Computed values

With transition-state theory on r2SCAN+rVV10, we obtain for the reaction O-H* + SiH(NMe2)3 → O-Si(NMe2)3* + H2 (SiH(NMe2)3 = tris(dimethylamino)silane) on a-SiO2 with a surface OH coverage of 4.1 per nm² (1.45 nm² supercell, gas pressure 10 Pa) (remark: this method missed its lab check on sticking probabilities; one patch of a glass that a learned potential made; the slab has a lower form; with estimated vibrations) a log10 of the net turnover frequency in s⁻¹ at 150 °C, neglecting competing reactions of -8.5, a log10 of the net turnover frequency in s⁻¹ at 250 °C, neglecting competing reactions of -7.6, a log10 of the net turnover frequency in s⁻¹ at 350 °C, neglecting competing reactions of -6.9 and a log10 of the net turnover frequency in s⁻¹ at 450 °C, neglecting competing reactions of -6.4.
With harmonic transition-state theory on optB88-vdW//rev-vdW-DF2, we obtain for the reaction Sc(Me-amd)Cp2* → ScCp2* + Me-amd* on Al/Sc-terminated Al3Sc(111) (Me-amd: N,N'-dimethylacetamidinate) (remark: the same calculation in rev-vdW-DF2 missed its lab check on barriers; only an estimate, as no saddle converged) a log10 of the forward rate coefficient in s⁻¹ at 200 °C of 9.9, a log10 of the forward rate coefficient in s⁻¹ at 300 °C of 10.3, a log10 of the forward rate coefficient in s⁻¹ at 400 °C of 10.6, a log10(k_rev/s⁻¹) at 300 °C, per site at unit coverages of 7.6 and a reactive sticking coefficient at 300 °C (log10) of 0.0.
With CCSD(T)//ωB97X-D3(BJ), we obtain for the gas-phase dissociative ionization e⁻ + AlMe(O2CH) → Al(O2CH) + CH3⁺ + 2 e⁻ (remark: not checked against measurements) a 0 K thermochemical threshold energy of 11.63 eV.
Calculations on interstitial H near the interface of HfO2/SiO2 on Si0.5Ge0.5(001) strained to Si (0.3 Å into the Si0.5Ge0.5 from interface 1, the upper (001) face of Si0.5Ge0.5 against SiO2, bonded to 1 Ge + 1 Si at charge +1, bonded to 1 Si at charge -1) with DFT-HSE06 (remark: one site in one model; a metastable level; a lower state of another sort isn't counted; this method missed its lab check; includes rebonding) yield a vertical trap level above EV of Si0.5Ge0.5, charge state +1 → 0 of 0.82 eV, an E_relax after vertical transition (+1 → 0) of 0.39 eV, a vertical trap level above EV of Si0.5Ge0.5, charge state 0 → +1 of 0.01 eV, an E_relax after vertical transition (0 → +1) of 0.42 eV and a ΔQ between the relaxed geometries of charge states +1 and 0 of 4.1 amu^½ Å.
With r2SCAN + Boltzmann transport with a constant mean free path, we obtain for Ga9Lu3Pd2 (Immm) (r²SCAN geometry, a < b < c setting) (remark: this method missed its lab check; the bands' parts of the mean Hall coefficient nearly cancel, so unequal scattering could change even its sign) a 295 K Hall concentration (unsigned, from the mean Hall coefficient) of 5.42 ×10²² cm⁻³ and a Hall mobility at 295 K normalized to a 1 nm mean free path of 0.321 cm2/V·s.
Calculations on the gas-phase dissociation InMePh → InMe + Ph with PBE0-D3(BJ)//ωB97X-D3(BJ) (remark: not checked against measurements) yield a bond dissociation energy (BDE) at 0 K of 1.53 eV.
With CCSD(T)//PBE0-D3(BJ), we obtain for the gas-phase reaction AsMe3 + NH3 → AsMe2(NH2) + CH4 (remark: not checked against measurements; the barrier from the reactants' complex may be much higher) a one-step enthalpic barrier at 298 K, measured from the isolated reactants of 263.4 kJ mol⁻¹.
With scalar-relativistic r2SCAN, we obtain for an isolated Br⁰–Cs⁰ atom pair (lowest of the calculated electronic states) a HOMO energy at 2.2 Å of -4.19 eV, a HOMO energy at 2.4 Å of -4.75 eV and a HOMO energy at 2.6 Å of -5.02 eV.
With DD-PBE0 on HSE06 geometries, we obtain for a Zn atom occupying an In lattice site (ZnIn) in bixbyite In2O3 (charge 0, spin 1/2, on the In site with 6 O at a mean 2.19 Å, about C2 symmetry, nucleus: In with 6 O at 2.12 to 2.24 Å, 4.93 Å from the atom with the most spin, mean of 2 alike) (remark: a lower, rearranged state exists; the isotropic part lacks core polarization) an A_iso(¹¹⁵In) of -15.2 MHz and a ¹¹⁵In dipolar hyperfine coupling T (A∥ = A_iso + 2T) of 0.57 MHz.
Calculations on an aluminum–nitrogen divacancy (VAl–VN) in AlN (charge -1, spin 1/2, about Cs symmetry, nucleus: Al with 4 N at 1.85 to 1.91 Å, 3.03 Å from the atom with the most spin, mean of 2 alike) with r2SCAN on HSE06 geometries (remark: the isotropic part lacks core polarization) yield an isotropic hyperfine parameter a for ²⁷Al of 12.1 MHz and a ²⁷Al anisotropic hyperfine constant b (A∥ = a + 2b) of 1.00 MHz.
Calculations on a surface Al atom (bonded to 3 O, and to O of the adsorbate; 0.2 Å above the adsorbate-free surface's top heavy atom) beside intact adsorbed acetylacetone (enol) on Al2O3(0001) (α phase, clean surface) (θ = 0.73 nm⁻²) with PBEsol ΔSCF on r2SCAN+rVV10 geometries (remark: its calibration, in a metal, may not carry over; at best metastable, as a reacted form is lower) yield an Al 2p3/2 core ionization energy (relative to the vacuum level of the surface with no adsorbate, calibrated using one experimental peak) of 78.97 eV.
Calculations on the reaction SiH2I* → SiHI* + H* on Si-terminated IrSi(011) (axes b < a < c) with rev-vdW-DF2 yield a silicon-hydrogen distance in the activated complex (bond being broken) of 2.38 angstrom, an imaginary frequency of the transition state (magnitude, rigid slab) of 401 cm-1, a net QTAIM charge on the adsorbate in the transition state of 0.67 e and a ΔE_ZPE‡ for the forward reaction of -0.05 eV.